{"formula": "the gas-phase dissociation BF(OH)2 → BF(OH) + OH", "xc": "CCSD(T)//ωB97X-D3(BJ)", "remark": "not checked against measurements", "bond cleavage energy at 0 K [eV]": 6.35}